Computed values

Within PBEsol on rescaled r2SCAN geometries, an unsupported 0.45-nm-thick nanosheet with (0001) faces, made of Re [P63/mmc] (2-atomic-layer film with current flowing along [1-100] at 300 K) (remark: not checked against measurements) is found to have a width-normalized ballistic conductance of 9.53 G₀/nm, an area-specific ballistic conductance G_bal/A of 1.66 ×10¹⁵ S/m², a ratio of ballistic conductance per cross-sectional area to that of the bulk of 1.43 and a fraction of bulk conductivity at the same constant scattering time of 1.32.

Within PBEsol on rescaled r2SCAN geometries, a free-standing 0.65 nm thick (11-20) film of MoP [P-6m2] (4 atomic layers, with 5.6 H atoms/nm² adsorbed in an ordered layer on the top face, 300 K, current along [1-100]) (remark: not checked against measurements; functionals differ widely on its moments) is found to have a width-normalized ballistic conductance of 3.33 G₀/nm, an area-specific ballistic conductance G_bal/A of 0.401 ×10¹⁵ S/m², a ratio of ballistic conductance per cross-sectional area to that of the bulk of 0.647, a fraction of bulk conductivity at the same constant scattering time of 0.223, a majority-spin ballistic conductance fraction G_maj/(G_maj + G_min) of 50 % and a ballistic conductance relative to the clean film along the same crystal direction of 1.03.

A free-standing 1.4 nm thick (11-20) film of Ni2Al3 [P-3m1] (7 atomic layers, 300 K, current along [0001]) was studied in PBEsol on rescaled r2SCAN geometries (remark: not checked against measurements), where its width-normalized ballistic conductance equals 10.4 G₀/nm, its area-specific ballistic conductance G_bal/A equals 0.575 ×10¹⁵ S/m², its ratio of ballistic conductance per cross-sectional area to that of the bulk equals 1.24 and its fraction of bulk conductivity at the same constant scattering time equals 0.968.

Within PBEsol on rescaled r2SCAN geometries, an unsupported 0.5-nm-thick nanosheet with (100) faces, made of AuAl2 [Fm-3m] (3 atomic planes, both outermost planes Al, [011] transport at 300 K) (remark: not checked against measurements) is found to have a width-normalized ballistic conductance of 7.18 G₀/nm, an area-specific ballistic conductance G_bal/A of 1.11 ×10¹⁵ S/m², a ratio of ballistic conductance per cross-sectional area to that of the bulk of 1.55 and a fraction of bulk conductivity at the same constant scattering time of 1.26.

A free-standing 0.39 nm thick (010) film of Cu3Al [Pmmn] (with the a axis shorter than b, 3 atomic layers, both faces Al/Cu-terminated, 300 K, current along [100]) was studied in PBEsol on rescaled r2SCAN geometries (remark: not checked against measurements), where its ballistic-limit G/W (chemical potential shift Δμ = -0.2 eV) equals 6.40 G₀/nm, its ballistic-limit G/W (chemical potential shift Δμ = -0.1 eV) equals 6.59 G₀/nm, its ballistic-limit G/W (chemical potential shift Δμ = +0.1 eV) equals 5.43 G₀/nm and its ballistic-limit G/W (chemical potential shift Δμ = +0.2 eV) equals 4.19 G₀/nm.

An unsupported 0.73-nm-thick nanosheet with (100) faces, made of PtAl [P213] (ordered adsorption of 4.2 H atoms per nm² on the upper surface of a film 6 atomic layers thick, both surfaces ending in Al/Pt and cut 0.92 Å above the next Al/Pt layer, current flow at 300 K along the in-plane <100> direction that conducts less) was studied in PBEsol + non-self-consistent spin-orbit coupling on rescaled r2SCAN geometries (remark: not checked against measurements), where its ballistic-limit G/W (chemical potential shift Δμ = -0.2 eV) equals 3.17 G₀/nm, its ballistic-limit G/W (chemical potential shift Δμ = -0.1 eV) equals 2.76 G₀/nm, its ballistic-limit G/W (chemical potential shift Δμ = +0.1 eV) equals 3.91 G₀/nm and its ballistic-limit G/W (chemical potential shift Δμ = +0.2 eV) equals 4.38 G₀/nm.

An unsupported 2.2-nm-thick nanosheet with (111) faces, made of Ni [Fm-3m] (11-atomic-layer film with current flowing along [1-21] at 300 K) was studied in r2SCAN on rescaled PBEsol geometries (remark: not checked against measurements), where its ballistic-limit G/W (chemical potential shift Δμ = -0.2 eV) equals 38.6 G₀/nm, its ballistic-limit G/W (chemical potential shift Δμ = -0.1 eV) equals 39.5 G₀/nm, its ballistic-limit G/W (chemical potential shift Δμ = +0.1 eV) equals 42.0 G₀/nm and its ballistic-limit G/W (chemical potential shift Δμ = +0.2 eV) equals 41.7 G₀/nm.

An unsupported 1.75-nm-thick nanosheet with (100) faces, made of CoSi [P213] (ordered adsorption of 5.2 H atoms per nm² on the upper surface of a film 32 atomic layers thick, both surfaces ending in Co/Si and cut 0.87 Å above the next Co/Si layer, current flow at 300 K along the in-plane <100> direction that conducts less) was studied in PBEsol on rescaled r2SCAN geometries (remark: not checked against measurements; functionals differ widely on its moments), where its ballistic-limit G/W (chemical potential shift Δμ = -0.2 eV) equals 5.43 G₀/nm, its ballistic-limit G/W (chemical potential shift Δμ = -0.1 eV) equals 4.03 G₀/nm, its ballistic-limit G/W (chemical potential shift Δμ = +0.1 eV) equals 4.07 G₀/nm and its ballistic-limit G/W (chemical potential shift Δμ = +0.2 eV) equals 3.79 G₀/nm.

Within r2SCAN meta-GGA, a free-standing 1.48 nm thick (11-20) film of Pd2Al3 [P-3m1] (7 atomic layers, 300 K, current along [1-100]) (remark: not checked against measurements) is found to have a ballistic-limit G/W (chemical potential shift Δμ = -0.2 eV) of 9.95 G₀/nm, a ballistic-limit G/W (chemical potential shift Δμ = -0.1 eV) of 10.2 G₀/nm, a ballistic-limit G/W (chemical potential shift Δμ = +0.1 eV) of 9.12 G₀/nm and a ballistic-limit G/W (chemical potential shift Δμ = +0.2 eV) of 9.49 G₀/nm.

Within PBEsol + non-self-consistent spin-orbit coupling on rescaled r2SCAN geometries, a free-standing 0.45 nm thick (100) film of HfN [Fm-3m] (2 atomic layers, 300 K, current along [011]) (remark: not checked against measurements) is found to have a width-normalized ballistic conductance of 7.75 G₀/nm, an area-specific ballistic conductance G_bal/A of 1.34 ×10¹⁵ S/m², a ratio of ballistic conductance per cross-sectional area to that of the bulk of 1.17 and a fraction of bulk conductivity at the same constant scattering time of 0.851.

Within RPBE on rescaled r2SCAN geometries, an unsupported 0.71-nm-thick nanosheet with (001) faces, made of Ru2Al3 [I4/mmm] (5 atomic layers thick, terminated on each side by Al 1.26 Å above the next Ru plane before relaxation, current in the [110] direction at 300 K) (remark: not checked against measurements) is found to have a ballistic-limit G/W (chemical potential shift Δμ = -0.2 eV) of 5.46 G₀/nm, a ballistic-limit G/W (chemical potential shift Δμ = -0.1 eV) of 4.64 G₀/nm, a ballistic-limit G/W (chemical potential shift Δμ = +0.1 eV) of 3.94 G₀/nm and a ballistic-limit G/W (chemical potential shift Δμ = +0.2 eV) of 3.68 G₀/nm.

An unsupported 2.12-nm-thick nanosheet with (001) faces, made of Os2Al3 [I4/mmm] (15 atomic layers thick, terminated on each side by Al 1.26 Å above the next Os plane before relaxation, current in the [010] direction at 300 K) was studied in PBEsol + non-self-consistent spin-orbit coupling on rescaled r2SCAN geometries (remark: not checked against measurements), where its width-normalized ballistic conductance equals 14.7 G₀/nm, its area-specific ballistic conductance G_bal/A equals 0.538 ×10¹⁵ S/m², its ratio of ballistic conductance per cross-sectional area to that of the bulk equals 0.951 and its fraction of bulk conductivity at the same constant scattering time equals 1.13.

A free-standing 1.46 nm thick (110) film of OsSi [Pm-3m] (7 atomic layers, 300 K, current along [1-10]) was studied in RPBE on rescaled r2SCAN geometries (remark: not checked against measurements), where its ballistic-limit G/W (chemical potential shift Δμ = -0.2 eV) equals 11.0 G₀/nm, its ballistic-limit G/W (chemical potential shift Δμ = -0.1 eV) equals 9.09 G₀/nm, its ballistic-limit G/W (chemical potential shift Δμ = +0.1 eV) equals 6.55 G₀/nm and its ballistic-limit G/W (chemical potential shift Δμ = +0.2 eV) equals 6.74 G₀/nm.

A free-standing 1.14 nm thick (110) film of Cu [Fm-3m] (9 atomic layers, with 5.5 O atoms/nm² adsorbed in an ordered layer on the top face, 300 K, current along [001]) was studied in RPBE on rescaled r2SCAN geometries (remark: not checked against measurements), where its width-normalized ballistic conductance equals 9.17 G₀/nm, its area-specific ballistic conductance G_bal/A equals 0.608 ×10¹⁵ S/m², its ratio of ballistic conductance per cross-sectional area to that of the bulk equals 0.578, its fraction of bulk conductivity at the same constant scattering time equals 0.325 and its ballistic conductance relative to the clean film along the same crystal direction equals 0.680.

Within r2SCAN meta-GGA, a free-standing 3.92 nm thick (0001) film of Ta2N [P-3m1] (24 atomic layers, both faces Ta-terminated and cut 1.26 Å above the next N layer, 300 K, current along [1-100]) (remark: not checked against measurements) is found to have a width-normalized ballistic conductance of 26.3 G₀/nm, an area-specific ballistic conductance G_bal/A of 0.519 ×10¹⁵ S/m², a ratio of ballistic conductance per cross-sectional area to that of the bulk of 0.736 and a fraction of bulk conductivity at the same constant scattering time of 0.588.

An unsupported 1.17-nm-thick nanosheet with (10-10) faces, made of Ru [P63/mmc] (10-atomic-layer film at 300 K, current flow parallel to [1-210], two Ru-terminated surfaces with a first interlayer distance of 0.78 Å as cleaved, 8.7 F adatoms per nm² in an ordered array on the upper one) was studied in r2SCAN meta-GGA (remark: not checked against measurements; magnetic here, unlike the bulk, perhaps spuriously; functionals differ widely on its moments), where its width-normalized ballistic conductance equals 18.7 G₀/nm, its area-specific ballistic conductance G_bal/A equals 1.24 ×10¹⁵ S/m², its ratio of ballistic conductance per cross-sectional area to that of the bulk equals 0.848, its fraction of bulk conductivity at the same constant scattering time equals 0.641, its majority-spin ballistic conductance fraction G_maj/(G_maj + G_min) equals 46 % and its ballistic conductance relative to the clean film along the same crystal direction equals 0.899.

A free-standing 0.66 nm thick (001) film of Al3Hf [I4/mmm] (D022 structure, 3 atomic layers, both faces Al-terminated, 300 K, current along [010]) was studied in PBEsol + non-self-consistent spin-orbit coupling on rescaled r2SCAN geometries (remark: not checked against measurements), where its ballistic-limit G/W (chemical potential shift Δμ = -0.2 eV) equals 3.62 G₀/nm, its ballistic-limit G/W (chemical potential shift Δμ = -0.1 eV) equals 3.66 G₀/nm, its ballistic-limit G/W (chemical potential shift Δμ = +0.1 eV) equals 5.85 G₀/nm and its ballistic-limit G/W (chemical potential shift Δμ = +0.2 eV) equals 6.05 G₀/nm.

An unsupported 1.1-nm-thick nanosheet with (100) faces, made of CuAl2 [I4/mcm] (11 atomic planes, both surfaces truncated at the Al plane 1.09 Å above the next Al plane, ordered array of 3.5 O adatoms per nm² on the upper surface, current in the [001] direction at 300 K) was studied in RPBE on rescaled r2SCAN geometries (remark: not checked against measurements; partly reconstructed from the ideal cut), where its width-normalized ballistic conductance equals 7.43 G₀/nm, its area-specific ballistic conductance G_bal/A equals 0.514 ×10¹⁵ S/m², its ratio of ballistic conductance per cross-sectional area to that of the bulk equals 0.455, its fraction of bulk conductivity at the same constant scattering time equals 0.278 and its ballistic conductance relative to the clean film along the same crystal direction equals 0.514.

Within PBEsol on rescaled r2SCAN geometries, an unsupported 1.19-nm-thick nanosheet with (111) faces, made of Au [Fm-3m] (slab of 5 atomic layers, ordered H adlayer (6.8 atoms/nm²) on the top surface, 300 K, transport along [10-1]) (remark: not checked against measurements) is found to have a ballistic-limit G/W (chemical potential shift Δμ = -0.2 eV) of 10.1 G₀/nm, a ballistic-limit G/W (chemical potential shift Δμ = -0.1 eV) of 10.1 G₀/nm, a ballistic-limit G/W (chemical potential shift Δμ = +0.1 eV) of 10.4 G₀/nm and a ballistic-limit G/W (chemical potential shift Δμ = +0.2 eV) of 11.1 G₀/nm.

An unsupported 1.11-nm-thick nanosheet with (001) faces, made of NiSi [Pnma] (16-atomic-layer slab, both surfaces Si-terminated, unrelaxed spacing of 0.59 Å to the subsurface Ni layer, ordered Cl adlayer (5.9 atoms/nm²) on the top surface, T = 300 K, transport along [010]) was studied in RPBE on rescaled r2SCAN geometries (remark: not checked against measurements), where its width-normalized ballistic conductance equals 8.39 G₀/nm, its area-specific ballistic conductance G_bal/A equals 0.574 ×10¹⁵ S/m², its ratio of ballistic conductance per cross-sectional area to that of the bulk equals 1.02, its fraction of bulk conductivity at the same constant scattering time equals 0.870 and its ballistic conductance relative to the clean film along the same crystal direction equals 1.10.

Within RPBE on rescaled r2SCAN geometries, an unsupported 1.24-nm-thick nanosheet with (111) faces, made of TiSi2 [Fddd] (shortest axis a, longest axis c, slab of 20 atomic planes terminated by Si on both sides, cut 0.28 Å above the next Si plane, top face carrying an ordered F layer at 4.4 atoms nm⁻², at 300 K with current in the [10-1] direction) (remark: not checked against measurements) is found to have a width-normalized ballistic conductance of 5.99 G₀/nm, an area-specific ballistic conductance G_bal/A of 0.371 ×10¹⁵ S/m², a ratio of ballistic conductance per cross-sectional area to that of the bulk of 0.644 and a fraction of bulk conductivity at the same constant scattering time of 0.319.

A free-standing 0.38 nm thick (101) film of W2N [I41/amd] (6 atomic layers, both faces W-terminated and cut 0.94 Å above the next N/W layer, 300 K, current along [1-1-1]) was studied in RPBE on rescaled r2SCAN geometries (remark: not checked against measurements), where its width-normalized ballistic conductance equals 5.20 G₀/nm, its area-specific ballistic conductance G_bal/A equals 1.06 ×10¹⁵ S/m², its ratio of ballistic conductance per cross-sectional area to that of the bulk equals 1.30 and its fraction of bulk conductivity at the same constant scattering time equals 0.896.

Within r2SCAN meta-GGA, an unsupported 1.16-nm-thick nanosheet with (111) faces, made of TiAl [P4/mmm] (hkl and uvw in the 4-atom cell basis, number of atomic layers = 5, temperature 300 K, transport direction [11-2]) (remark: not checked against measurements; magnetic here, unlike the bulk, perhaps spuriously) is found to have a width-normalized ballistic conductance of 6.92 G₀/nm, an area-specific ballistic conductance G_bal/A of 0.464 ×10¹⁵ S/m², a ratio of ballistic conductance per cross-sectional area to that of the bulk of 0.583, a fraction of bulk conductivity at the same constant scattering time of 0.536 and a majority-spin ballistic conductance fraction G_maj/(G_maj + G_min) of 54 %.

An unsupported 0.46-nm-thick nanosheet with (10-10) faces, made of Al3Ir [P63/mmc] (4 atomic planes, both outermost planes Al, [0001] transport at 300 K) was studied in RPBE on rescaled r2SCAN geometries (remark: not checked against measurements; partly reconstructed from the ideal cut), where its width-normalized ballistic conductance equals 3.94 G₀/nm, its area-specific ballistic conductance G_bal/A equals 0.653 ×10¹⁵ S/m², its ratio of ballistic conductance per cross-sectional area to that of the bulk equals 1.73 and its fraction of bulk conductivity at the same constant scattering time equals 1.91.

Within PBEsol on rescaled r2SCAN geometries, a free-standing 0.41 nm thick (10-11) film of VSi2 [P6222] (9 atomic layers, both faces Si-terminated and cut 0.60 Å above the next Si layer, 300 K, current along [1-210]) (remark: not checked against measurements; very sensitive to the Fermi level) is found to have a ballistic-limit G/W (chemical potential shift Δμ = -0.2 eV) of 2.23 G₀/nm, a ballistic-limit G/W (chemical potential shift Δμ = -0.1 eV) of 2.17 G₀/nm, a ballistic-limit G/W (chemical potential shift Δμ = +0.1 eV) of 1.99 G₀/nm and a ballistic-limit G/W (chemical potential shift Δμ = +0.2 eV) of 2.24 G₀/nm.

An unsupported 1.19-nm-thick nanosheet with (111) faces, made of Ag [Fm-3m] (slab of 5 atomic layers, ordered F adlayer (6.9 atoms/nm²) on the top surface, 300 K, transport along [10-1]) was studied in RPBE on rescaled r2SCAN geometries (remark: not checked against measurements), where its width-normalized ballistic conductance equals 9.73 G₀/nm, its area-specific ballistic conductance G_bal/A equals 0.621 ×10¹⁵ S/m², its ratio of ballistic conductance per cross-sectional area to that of the bulk equals 0.716, its fraction of bulk conductivity at the same constant scattering time equals 0.583 and its ballistic conductance relative to the clean film along the same crystal direction equals 0.698.

Within PBEsol on rescaled r2SCAN geometries, an unsupported 0.5-nm-thick nanosheet with (0001) faces, made of Cu2Al3 [P-3m1] (5 atomic layers thick, terminated on each side by Al 0.95 Å above the next Cu plane before relaxation, current in the [1-100] direction at 300 K) (remark: not checked against measurements) is found to have a width-normalized ballistic conductance of 7.32 G₀/nm, an area-specific ballistic conductance G_bal/A of 1.14 ×10¹⁵ S/m², a ratio of ballistic conductance per cross-sectional area to that of the bulk of 1.92 and a fraction of bulk conductivity at the same constant scattering time of 1.96.

An unsupported 1.14-nm-thick nanosheet with (111) faces, made of TaN [Fm-3m] (9 atomic planes, both outermost planes Ta, [10-1] transport at 300 K) was studied in r2SCAN meta-GGA (remark: not checked against measurements), where its width-normalized ballistic conductance equals 14.4 G₀/nm, its area-specific ballistic conductance G_bal/A equals 0.976 ×10¹⁵ S/m², its ratio of ballistic conductance per cross-sectional area to that of the bulk equals 0.593 and its fraction of bulk conductivity at the same constant scattering time equals 0.356.

An unsupported 1.28-nm-thick nanosheet with (0001) faces, made of WC [P-6m2] (conduction along [11-20] at 300 K, ordered array of 6.8 oxygen adatoms per nm² on the upper face of 9 atomic layers ending in tungsten on both sides) was studied in r2SCAN meta-GGA (remark: not checked against measurements), where its width-normalized ballistic conductance equals 5.96 G₀/nm, its area-specific ballistic conductance G_bal/A equals 0.361 ×10¹⁵ S/m², its ratio of ballistic conductance per cross-sectional area to that of the bulk equals 1.37, its fraction of bulk conductivity at the same constant scattering time equals 1.32 and its ballistic conductance relative to the clean film along the same crystal direction equals 0.916.

An unsupported 1.2-nm-thick nanosheet with (10-10) faces, made of TaSi2 [P6222] ([1-210] transport at 300 K, 17-atomic-layer slab with two Si-terminated surfaces, each cleaved 0.66 Å above the underlying Si layer) was studied in RPBE on rescaled r2SCAN geometries (remark: not checked against measurements), where its ballistic-limit G/W (chemical potential shift Δμ = -0.2 eV) equals 3.69 G₀/nm, its ballistic-limit G/W (chemical potential shift Δμ = -0.1 eV) equals 3.64 G₀/nm, its ballistic-limit G/W (chemical potential shift Δμ = +0.1 eV) equals 4.53 G₀/nm and its ballistic-limit G/W (chemical potential shift Δμ = +0.2 eV) equals 3.96 G₀/nm.

An unsupported 1.12-nm-thick nanosheet with (100) faces, made of TaC [Fm-3m] (5-atomic-layer film with current flowing along [011] at 300 K) was studied in r2SCAN meta-GGA (remark: not checked against measurements), where its width-normalized ballistic conductance equals 14.9 G₀/nm, its area-specific ballistic conductance G_bal/A equals 1.04 ×10¹⁵ S/m², its ratio of ballistic conductance per cross-sectional area to that of the bulk equals 0.965 and its fraction of bulk conductivity at the same constant scattering time equals 0.841.

Within PBEsol on rescaled r2SCAN geometries, a free-standing 2.98 nm thick (100) film of ZrN [Fm-3m] (13 atomic layers, 300 K, current along [001]) (remark: not checked against measurements) is found to have a width-normalized ballistic conductance of 37.2 G₀/nm, an area-specific ballistic conductance G_bal/A of 0.974 ×10¹⁵ S/m², a ratio of ballistic conductance per cross-sectional area to that of the bulk of 0.920 and a fraction of bulk conductivity at the same constant scattering time of 0.841.